Computed values

Ti4Al2CN (P-3m1) was studied in GGA-PBEsol, where its DOS(E$_F$) equals 0.497 states/eV per atom. Within GGA-PBE, Hf$_3$Nb$_3$C$_5$ (Cm, #8) is found to have a smallest first-neighbour distance of niobium of 2.105 Å and a maximum first-shell bond length around niobium of 2.319 Å.